amorphous In-Ga-Zn oxide (In:Ga:Zn = 5:1:3), O atom (neighbours Zn at 2.08 Å (which has 4 O), In at 2.17 Å (6 O), In at 2.18 Å (6 O), In at 2.29 Å (5 O)), defect-free, quenched sample 5
functional: DFT-r2SCAN
remark: not checked against measurements; a learned potential made the glass
O 1s binding energy shift in the initial-state approximation, relative to the O mean in the pristine film: -0.02 eV

a-InGaZnO (In:Ga:Zn = 2:3:1), O atom (bonded to 1 In and 2 Ga; 2.71 Å from the defect) at an O vacancy holding one H (charge +1; as H on metal; the missing O was bonded to 2 Ga and 1 Zn; nearest metals Ga at 1.7 Å, Ga at 1.7 Å, Zn at 2.6 Å, Ga at 3.5 Å and Zn at 3.5 Å)
functional: DFT-r2SCAN
remark: not checked against measurements; a learned potential made the glass; includes a lasting rearrangement of the glass; without the cell's charged background, about 0.2 eV higher per unit of positive charge; with the core hole its sign may differ
O 1s binding energy shift in the initial-state approximation, relative to the O mean in the pristine film: 0.29 eV
initial-state O 1s core-level shift (CLS) from the same atom's binding energy in the pristine structure: -0.23 eV

amorphous Ga-Zn oxide (Ga:Zn = 1:5), O atom (bonded to 1 Ga and 3 Zn; to 1 Ga and 2 Zn without the defect; 2.94 Å from the defect) at an O vacancy holding two H (charge 0; as two H on metals; the missing O was bonded to 1 Ga and 3 Zn; nearest metals Ga at 1.8 Å, Zn at 2.0 Å, Zn at 2.7 Å, Zn at 2.8 Å and Zn at 3.1 Å)
functional: DFT-r2SCAN
remark: not checked against measurements; a learned potential made the glass; with the core hole its sign may differ
O 1s binding energy shift in the initial-state approximation, relative to the O mean in the pristine film: 0.06 eV
initial-state O 1s core-level shift (CLS) from the same atom's binding energy in the pristine structure: 0.29 eV

amorphous InGaO_x (In/Ga = 1/2), O atom (bonded to 2 In and 1 Ga; to 2 In and 2 Ga without the defect; 3.98 Å from the defect) at interstitial H (charge -1; as a hydroxyl; nearest metals Ga at 2.4 Å, Ga at 2.5 Å, Ga at 2.6 Å, Ga at 2.6 Å and In at 2.8 Å)
functional: DFT-r2SCAN
remark: not checked against measurements; a learned potential made the glass; metals trap two of the electrons, and in HSE06 such forms are almost never as stable as charge +1; includes a lasting rearrangement of the glass; without the cell's charged background, about 0.2 eV higher per unit of positive charge; with the core hole its sign may differ
O 1s binding energy shift in the initial-state approximation, relative to the O mean in the pristine film: -0.12 eV
initial-state O 1s core-level shift (CLS) from the same atom's binding energy in the pristine structure: -0.36 eV

amorphous InGaO_x (In/Ga = 3/1), O atom (neighbours Ga at 1.85 Å (which has 5 O), In at 2.11 Å (6 O), In at 2.21 Å (7 O), In at 2.26 Å (5 O)), pristine structure from quench run 8
functional: DFT-r2SCAN
remark: not checked against measurements; a learned potential made the glass
O 1s binding energy shift in the initial-state approximation, relative to the O mean in the pristine film: 0.11 eV

amorphous GaZnO_x (Ga/Zn = 1/2), O atom (bonded to 1 Ga and 2 Zn; 3.33 Å from the defect) at an O vacancy with one H 2.4 Å away (charge -1; as H on metal; the missing O was bonded to 1 Ga and 3 Zn; the metals nearest to the vacant site are Zn at 1.6 Å, Ga at 1.8 Å, Zn at 2.0 Å, Zn at 2.5 Å and Zn at 3.5 Å)
functional: DFT-r2SCAN
remark: not checked against measurements; a learned potential made the glass; metals trap two of the electrons, and in HSE06 such forms are almost never as stable as charge +1; without the cell's charged background, about 0.2 eV higher per unit of positive charge; with the core hole its sign may differ
O 1s binding energy shift in the initial-state approximation, relative to the O mean in the pristine film: -0.07 eV
initial-state O 1s core-level shift (CLS) from the same atom's binding energy in the pristine structure: -0.04 eV

a-InGaZnO (In:Ga:Zn = 2:1:3), O atom (bonded to 1 In, 1 Ga and 2 Zn; 3.05 Å from the defect) at interstitial H (charge -1; as a hydroxyl; nearest metals Zn at 2.3 Å, In at 2.5 Å, Zn at 2.6 Å, In at 2.8 Å and In at 2.8 Å)
functional: DFT-r2SCAN
remark: not checked against measurements; a learned potential made the glass; it may ionize in a larger cell; metals trap two of the electrons, and in HSE06 such forms are almost never as stable as charge +1; without the cell's charged background, about 0.2 eV higher per unit of positive charge; with the core hole its sign may differ
O 1s binding energy shift in the initial-state approximation, relative to the O mean in the pristine film: 0.31 eV
initial-state O 1s core-level shift (CLS) from the same atom's binding energy in the pristine structure: 0.10 eV

amorphous InGaO_x (In/Ga = 1/1), O atom (bonded to 2 In and 1 Ga; 2.69 Å from the defect) at interstitial H (charge -1; as H on metal; nearest metals In at 1.8 Å, In at 2.2 Å, In at 2.5 Å, Ga at 3.0 Å and Ga at 3.2 Å)
functional: DFT-r2SCAN
remark: not checked against measurements; a learned potential made the glass; usually not the lowest form at this charge; without the cell's charged background, about 0.2 eV higher per unit of positive charge; with the core hole its sign may differ
O 1s binding energy shift in the initial-state approximation, relative to the O mean in the pristine film: -0.02 eV
initial-state O 1s core-level shift (CLS) from the same atom's binding energy in the pristine structure: -0.02 eV

a-InGaZnO (In:Ga:Zn = 1:4:1), O atom (bonded to 2 Ga and 1 Zn; 3.23 Å from the defect) at an O vacancy holding two H (charge +2; as one H on metal and a hydroxyl; the missing O was bonded to 3 Ga and 1 Zn; nearest metals Ga at 1.8 Å, Ga at 2.0 Å, Ga at 2.4 Å, Zn at 2.7 Å and Ga at 3.5 Å)
functional: DFT-r2SCAN
remark: not checked against measurements; a learned potential made the glass; without the cell's charged background, about 0.2 eV higher per unit of positive charge; with the core hole its sign may differ
O 1s binding energy shift in the initial-state approximation, relative to the O mean in the pristine film: -0.14 eV
initial-state O 1s core-level shift (CLS) from the same atom's binding energy in the pristine structure: 0.47 eV

am-In2O3, O atom (bonded to 3 In; 3.34 Å from the defect) at an O vacancy (charge +2; the missing O was bonded to 4 In; nearest metals In at 2.1 Å, In at 2.3 Å, In at 2.6 Å, In at 2.7 Å and In at 3.3 Å)
functional: DFT-r2SCAN
remark: not checked against measurements; a learned potential made the glass; without the cell's charged background, about 0.2 eV higher per unit of positive charge; with the core hole its sign may differ
O 1s binding energy shift in the initial-state approximation, relative to the O mean in the pristine film: -0.09 eV
initial-state O 1s core-level shift (CLS) from the same atom's binding energy in the pristine structure: 0.04 eV

amorphous InZnO_x (In/Zn = 1/3), O vacancy holding two H (charge 0)
functional: DFT-r2SCAN
remark: not checked against measurements; a learned potential made the glass; with the core hole its sign may differ; some sites include a lasting rearrangement of the glass
O 1s core-level shift ΔE_B in the initial-state approximation, averaged over all O within 4 Å of the defect and referenced to those atoms without the defect (mean value for 7 sites): -0.01 eV
lowest of 7 per-site averages of the initial-state O 1s XPS binding energy shift for oxygen within 4 Å of the defect, with respect to the same atoms in its absence: -0.07 eV
initial-state O 1s BE shift (avg. over O within 4 Å of the defect vs. same atoms without it, max. of 7 sites): 0.03 eV
initial-state O 1s ΔBE scatter (1σ) among 7 sites, each averaged over O within 4 Å of the defect, relative to the same atoms without the defect: 0.03 eV

amorphous InZnO_x (In/Zn = 1/5), O atom (bonded to 4 Zn; 2.85 Å from the defect) at an O vacancy holding two H (charge +2; as one H on metal and a hydroxyl; the missing O was bonded to 2 In and 2 Zn; nearest metals Zn at 1.9 Å, Zn at 1.9 Å, In at 2.6 Å, In at 2.9 Å and Zn at 3.3 Å)
functional: DFT-r2SCAN
remark: not checked against measurements; a learned potential made the glass; without the cell's charged background, about 0.2 eV higher per unit of positive charge; with the core hole its sign may differ
O 1s binding energy shift in the initial-state approximation, relative to the O mean in the pristine film: 0.16 eV
initial-state O 1s core-level shift (CLS) from the same atom's binding energy in the pristine structure: -0.04 eV

amorphous In-Ga-Zn oxide (In:Ga:Zn = 1:3:2), O atom (bonded to 1 In, 1 Ga and 1 Zn; 3.33 Å from the defect) at an O vacancy (charge 0; the missing O was bonded to 1 In and 2 Ga; nearest metals Ga at 1.8 Å, In at 1.8 Å, Ga at 2.8 Å, Ga at 3.3 Å and Zn at 3.3 Å)
functional: DFT-r2SCAN
remark: not checked against measurements; a learned potential made the glass; with the core hole its sign may differ
O 1s binding energy shift in the initial-state approximation, relative to the O mean in the pristine film: -0.23 eV
initial-state O 1s core-level shift (CLS) from the same atom's binding energy in the pristine structure: -0.24 eV

amorphous In-Ga-Zn oxide (In:Ga:Zn = 1:3:6), O atom (bonded to 2 Ga and 1 Zn; 3.71 Å from the defect) at interstitial H (charge +1; as a hydroxyl; nearest metals Zn at 2.3 Å, Zn at 2.4 Å, Zn at 2.8 Å, Zn at 2.9 Å and In at 2.9 Å)
functional: DFT-r2SCAN
remark: not checked against measurements; a learned potential made the glass; without the cell's charged background, about 0.2 eV higher per unit of positive charge; with the core hole its sign may differ
O 1s binding energy shift in the initial-state approximation, relative to the O mean in the pristine film: 0.41 eV
initial-state O 1s core-level shift (CLS) from the same atom's binding energy in the pristine structure: 0.03 eV

amorphous In-Zn oxide (In:Zn = 1:1), O atom (bonded to 2 In and 2 Zn; 3.09 Å from the defect) at an O vacancy holding one H (charge -1; as H on metal; the missing O was bonded to 1 In and 2 Zn; nearest metals Zn at 1.7 Å, Zn at 1.9 Å, In at 2.1 Å, Zn at 3.3 Å and Zn at 3.5 Å)
functional: DFT-r2SCAN
remark: not checked against measurements; a learned potential made the glass; it may ionize in a larger cell; metals trap two of the electrons, and in HSE06 such forms are almost never as stable as charge +1; without the cell's charged background, about 0.2 eV higher per unit of positive charge; with the core hole its sign may differ
O 1s binding energy shift in the initial-state approximation, relative to the O mean in the pristine film: 0.04 eV
initial-state O 1s core-level shift (CLS) from the same atom's binding energy in the pristine structure: -0.16 eV

amorphous InZnO_x (In/Zn = 1/2), O atom (bonded to 1 In and 3 Zn; 3.54 Å from the defect) at interstitial H (charge -1; as a hydroxyl; nearest metals In at 2.5 Å, In at 2.6 Å, In at 2.8 Å, In at 2.9 Å and In at 3.3 Å)
functional: DFT-r2SCAN
remark: not checked against measurements; a learned potential made the glass; metals trap two of the electrons, and in HSE06 such forms are almost never as stable as charge +1; includes a lasting rearrangement of the glass; without the cell's charged background, about 0.2 eV higher per unit of positive charge; with the core hole its sign may differ
O 1s binding energy shift in the initial-state approximation, relative to the O mean in the pristine film: 0.34 eV
initial-state O 1s core-level shift (CLS) from the same atom's binding energy in the pristine structure: 0.17 eV

amorphous InGaO_x (In/Ga = 1/5), O atom (bonded to 3 Ga; 3.14 Å from the defect) at an O vacancy (charge 0; the missing O was bonded to 3 Ga; nearest metals Ga at 1.4 Å, Ga at 1.7 Å, Ga at 2.1 Å, Ga at 3.1 Å and Ga at 3.6 Å)
functional: DFT-r2SCAN
remark: not checked against measurements; a learned potential made the glass; with the core hole its sign may differ
O 1s binding energy shift in the initial-state approximation, relative to the O mean in the pristine film: 0.32 eV
initial-state O 1s core-level shift (CLS) from the same atom's binding energy in the pristine structure: 0.18 eV

a-InGaZnO (In:Ga:Zn = 2:1:1), O atom (bonded to 3 In; 2.73 Å from the defect) at an O vacancy with one H 2.6 Å away (charge -1; as H on metal; the missing O was bonded to 3 In; the metals nearest to the vacant site are In at 1.7 Å, In at 1.8 Å, In at 2.3 Å, In at 3.1 Å and Ga at 3.4 Å)
functional: DFT-r2SCAN
remark: not checked against measurements; a learned potential made the glass; it may ionize in a larger cell; metals trap two of the electrons, and in HSE06 such forms are almost never as stable as charge +1; without the cell's charged background, about 0.2 eV higher per unit of positive charge; with the core hole its sign may differ
O 1s binding energy shift in the initial-state approximation, relative to the O mean in the pristine film: -0.90 eV
initial-state O 1s core-level shift (CLS) from the same atom's binding energy in the pristine structure: 0.01 eV

amorphous GaZnO_x (Ga/Zn = 1/1), O atom (neighbours Ga at 1.81 Å (which has 4 O), Zn at 1.87 Å (4 O), Zn at 2.07 Å (5 O); 2.63 Å from the defect) at an O vacancy (charge +2; the missing O was bonded to 2 Ga and 2 Zn; nearest metals Ga at 2.2 Å, Zn at 2.4 Å, Zn at 2.5 Å, Ga at 2.6 Å and Ga at 3.2 Å)
functional: DFT-r2SCAN
remark: not checked against measurements; a learned potential made the glass; without the cell's charged background, about 0.2 eV higher per unit of positive charge; with the core hole its sign may differ
O 1s binding energy shift in the initial-state approximation, relative to the O mean in the pristine film: -0.30 eV
initial-state O 1s core-level shift (CLS) from the same atom's binding energy in the pristine structure: 0.74 eV

a-InGaZnO (In:Ga:Zn = 3:1:1), O atom (bonded to 3 In and 1 Ga; 3.10 Å from the defect) at an O vacancy (charge +2; the missing O was bonded to 2 In and 2 Zn; nearest metals Zn at 2.2 Å, In at 2.5 Å, Zn at 2.6 Å, In at 2.7 Å and Zn at 3.6 Å)
functional: DFT-r2SCAN
remark: not checked against measurements; a learned potential made the glass; without the cell's charged background, about 0.2 eV higher per unit of positive charge; with the core hole its sign may differ
O 1s binding energy shift in the initial-state approximation, relative to the O mean in the pristine film: 0.02 eV
initial-state O 1s core-level shift (CLS) from the same atom's binding energy in the pristine structure: 0.29 eV

amorphous GaZnO_x (Ga/Zn = 5/1), O atom (neighbours Ga at 1.84 Å (which has 4 O), Zn at 2.04 Å (3 O), Zn at 2.06 Å (4 O), Zn at 2.10 Å (5 O); 2.65 Å from the defect) at an O vacancy (charge 0; the missing O was bonded to 1 Ga and 2 Zn; nearest metals Ga at 1.5 Å, Zn at 1.6 Å, Zn at 2.5 Å, Ga at 3.2 Å and Ga at 3.5 Å)
functional: DFT-r2SCAN
remark: not checked against measurements; a learned potential made the glass; with the core hole its sign may differ
O 1s binding energy shift in the initial-state approximation, relative to the O mean in the pristine film: 0.17 eV
initial-state O 1s core-level shift (CLS) from the same atom's binding energy in the pristine structure: 0.50 eV

amorphous InGaO_x (In/Ga = 2/1), O atom (bonded to 2 In and 1 Ga; 2.93 Å from the defect) at interstitial H (charge -1; as H on metal; nearest metals In at 1.9 Å, In at 2.3 Å, Ga at 3.0 Å, Ga at 3.1 Å and In at 3.2 Å)
functional: DFT-r2SCAN
remark: not checked against measurements; a learned potential made the glass; usually not the lowest form at this charge; without the cell's charged background, about 0.2 eV higher per unit of positive charge; with the core hole its sign may differ
O 1s binding energy shift in the initial-state approximation, relative to the O mean in the pristine film: 0.32 eV
initial-state O 1s core-level shift (CLS) from the same atom's binding energy in the pristine structure: 0.00 eV

a-InGaZnO4 (cooling rate 3 K/ps), O atom (bonded to 1 In, 1 Ga and 2 Zn; 3.12 Å from the defect) at an O vacancy holding one H (charge -1; as H on metal; the missing O was bonded to 1 In, 1 Ga and 2 Zn; nearest metals Zn at 1.3 Å, Ga at 1.9 Å, Zn at 1.9 Å, In at 2.6 Å and Ga at 3.2 Å)
functional: DFT-r2SCAN
remark: not checked against measurements; a learned potential made the glass; it may ionize in a larger cell; metals trap two of the electrons, and in HSE06 such forms are almost never as stable as charge +1; without the cell's charged background, about 0.2 eV higher per unit of positive charge; with the core hole its sign may differ
O 1s binding energy shift in the initial-state approximation, relative to the O mean in the pristine film: 0.21 eV
initial-state O 1s core-level shift (CLS) from the same atom's binding energy in the pristine structure: 0.24 eV

am-Ga2O3, O atom (bonded to 3 Ga; 3.65 Å from the defect) at interstitial H (charge -1; as a hydroxyl; nearest metals Ga at 2.5 Å, Ga at 2.5 Å, Ga at 2.7 Å, Ga at 3.2 Å and Ga at 3.2 Å)
functional: DFT-r2SCAN
remark: not checked against measurements; a learned potential made the glass; metals trap two of the electrons; without the cell's charged background, about 0.2 eV higher per unit of positive charge; with the core hole its sign may differ
O 1s binding energy shift in the initial-state approximation, relative to the O mean in the pristine film: -0.09 eV
initial-state O 1s core-level shift (CLS) from the same atom's binding energy in the pristine structure: -0.09 eV

amorphous InZnO_x (In/Zn = 2/1), O atom (bonded to 2 In and 2 Zn; 3.12 Å from the defect) at an O vacancy (charge +2; the missing O was bonded to 3 In; nearest metals In at 2.3 Å, In at 2.7 Å, In at 2.8 Å, Zn at 2.9 Å and Zn at 3.0 Å)
functional: DFT-r2SCAN
remark: not checked against measurements; a learned potential made the glass; includes a lasting rearrangement of the glass; without the cell's charged background, about 0.2 eV higher per unit of positive charge; with the core hole its sign may differ
O 1s binding energy shift in the initial-state approximation, relative to the O mean in the pristine film: 0.37 eV
initial-state O 1s core-level shift (CLS) from the same atom's binding energy in the pristine structure: 0.26 eV

amorphous In-Ga-Zn oxide (In:Ga:Zn = 4:1:1), O atom (bonded to 1 In and 2 Zn; 2.96 Å from the defect) at an O vacancy holding one H (charge -1; as H on metal; the missing O was bonded to 3 In and 1 Zn; nearest metals In at 1.9 Å, Zn at 2.2 Å, In at 2.3 Å, In at 2.5 Å and Ga at 3.2 Å)
functional: DFT-r2SCAN
remark: not checked against measurements; a learned potential made the glass; it may ionize in a larger cell; metals trap two of the electrons, and in HSE06 such forms are almost never as stable as charge +1; without the cell's charged background, about 0.2 eV higher per unit of positive charge; with the core hole its sign may differ
O 1s binding energy shift in the initial-state approximation, relative to the O mean in the pristine film: -0.86 eV
initial-state O 1s core-level shift (CLS) from the same atom's binding energy in the pristine structure: -0.12 eV

a-InGaZnO (In:Ga:Zn = 10:1:1), O atom (bonded to 3 In; 3.51 Å from the defect) at an O vacancy holding two H (charge 0; as two H on metals; the missing O was bonded to 2 In and 1 Ga; nearest metals In at 1.8 Å, In at 2.1 Å, Ga at 2.9 Å, In at 3.2 Å and In at 3.5 Å)
functional: DFT-r2SCAN
remark: not checked against measurements; a learned potential made the glass; with the core hole its sign may differ
O 1s binding energy shift in the initial-state approximation, relative to the O mean in the pristine film: -0.16 eV
initial-state O 1s core-level shift (CLS) from the same atom's binding energy in the pristine structure: -0.03 eV

amorphous In-Ga-Zn oxide (In:Ga:Zn = 1:1:4), O atom (neighbours Zn at 1.99 Å (which has 4 O), In at 2.14 Å (6 O), In at 2.21 Å (5 O), In at 2.44 Å (6 O); 2.55 Å from the defect) at an O vacancy holding one H (charge -1; as H on metal; the missing O was bonded to 1 In and 2 Zn; nearest metals Zn at 1.6 Å, Zn at 1.8 Å, In at 1.8 Å, In at 2.8 Å and Zn at 2.8 Å)
functional: DFT-r2SCAN
remark: not checked against measurements; a learned potential made the glass; metals trap two of the electrons, and in HSE06 such forms are almost never as stable as charge +1; without the cell's charged background, about 0.2 eV higher per unit of positive charge; with the core hole its sign may differ
O 1s binding energy shift in the initial-state approximation, relative to the O mean in the pristine film: -0.38 eV
initial-state O 1s core-level shift (CLS) from the same atom's binding energy in the pristine structure: -0.47 eV

amorphous Ga-Zn oxide (Ga:Zn = 2:1), O atom (bonded to 3 Ga; 2.25 Å from the defect) at interstitial H (charge -1; as a hydroxyl; nearest metals Ga at 2.4 Å, Zn at 2.5 Å, Zn at 2.7 Å, Ga at 3.2 Å and Ga at 3.2 Å)
functional: DFT-r2SCAN
remark: not checked against measurements; a learned potential made the glass; metals trap two of the electrons; without the cell's charged background, about 0.2 eV higher per unit of positive charge; with the core hole its sign may differ
O 1s binding energy shift in the initial-state approximation, relative to the O mean in the pristine film: 0.29 eV
initial-state O 1s core-level shift (CLS) from the same atom's binding energy in the pristine structure: 0.06 eV

a-InGaZnO (In:Ga:Zn = 1:2:1), O atom (bonded to 2 In and 2 Ga; 3.55 Å from the defect) at an O vacancy holding one H (charge +1; as H on metal; the missing O was bonded to 2 In, 1 Ga and 1 Zn; nearest metals Zn at 2.0 Å, In at 2.2 Å, In at 2.3 Å, Ga at 2.5 Å and In at 3.3 Å)
functional: DFT-r2SCAN
remark: not checked against measurements; a learned potential made the glass; without the cell's charged background, about 0.2 eV higher per unit of positive charge; with the core hole its sign may differ
O 1s binding energy shift in the initial-state approximation, relative to the O mean in the pristine film: 0.20 eV
initial-state O 1s core-level shift (CLS) from the same atom's binding energy in the pristine structure: 0.07 eV